First-principles data

At the r2SCAN+rVV10 level, Ba2VN3 (Cmce) shows a magnetic moment of 0.00 μB per atom.
According to DFT-r2SCAN, Rb2CdF4 (I4/mmm) has a magnetic moment of 0.00 μB per atom.
According to DFT-r2SCAN, RbAlSi2O6 (C222_1, no. 20) has a magnetic moment of 0.00 μB per atom.
According to DFT-r2SCAN, Dy2HgSn (Fm-3m, no. 225) (remark: 4f moments left out) has a magnetic moment of 0.00 μB per atom.
According to DFT-HSE06, BiGaO3 (Cmcm, no. 63) has a magnetic moment of 0.00 μB per atom.
At the DFT (LDA) level, LaCuSi3 (I4mm, no. 107) shows a magnetic moment of 0.00 μB per atom.
At the DFT (LDA) level, LuCo (Pm-3m, no. 221) shows a magnetic moment of 0.00 μB per atom.
At the DFT-r2SCAN level, KCa4Ta3S12 (I-42d, no. 122) shows a magnetic moment of 0.00 μB per atom.
According to DFT-r2SCAN, PdSbI (P2_13, no. 198) has a magnetic moment of 0.00 μB per atom.
According to DFT-r2SCAN, CuRuO2 (R-3m) (remark: the magnetic order is undecided) has a magnetic moment of 0.25 μB per atom.
At the DFT-HSE06 level, ordered In0.5Al0.5S (I-42d, no. 122) shows a magnetic moment of 0.00 μB per atom.
At the r2SCAN+rVV10 level, La3GaCl3 (Pm-3m, no. 221) shows a magnetic moment of 0.00 μB per atom.
According to rev-vdW-DF2, SnICl (P21/c) has a magnetic moment of 0.00 μB per atom.
According to DFT-r2SCAN, ZrZnGe (I4/mmm, no. 139) has a magnetic moment of 0.00 μB per atom.
At the r2SCAN+rVV10 level, NaBaC8 (Pmmm, no. 47) shows a magnetic moment of 0.00 μB per atom.
According to DFT-r2SCAN, Sr6CdH12Br2 (P-3, no. 147) has a magnetic moment of 0.00 μB per atom.
At the DFT-r2SCAN level, ScSn4Nb3O13 (P1, no. 1) shows a magnetic moment of 0.00 μB per atom.
According to r2SCAN+rVV10, KSb (P2_1/c, no. 14) has a magnetic moment of 0.00 μB per atom.
According to DFT-HSE06, SrCu2GeSe4 (Ama2, no. 40) has a magnetic moment of 0.00 μB per atom.
At the DFT-r2SCAN level, CaNiIn4 (Cmcm) shows a magnetic moment of 0.00 μB per atom.
According to DFT-r2SCAN, MoCu3Be8 (P3m1) has a magnetic moment of 0.00 μB per atom.
At the DFT-r2SCAN level, ordered Hf0.25Zr0.75 (P6_3/mmc, no. 194) shows a magnetic moment of 0.00 μB per atom.
At the DFT-r2SCAN level, TiIn3 (Cmmm, no. 65) shows a magnetic moment of 0.00 μB per atom.
According to DFT-r2SCAN, BiNiO3 (R3c) has a magnetic moment of 0.00 μB per atom.